First-principles data

Q: What does r2SCAN+U with the RPA's correction give for a neutral O vacancy in Li2ZnW2O8 (space group P-1)?
A: The formation energy of a neutral O vacancy including the random phase approximation correction is 5.47 eV.

Q: What does r2SCAN meta-GGA give for HgCu2SiTe2Se2 (space group P1)?
A: The formation enthalpy is -0.22 eV per atom.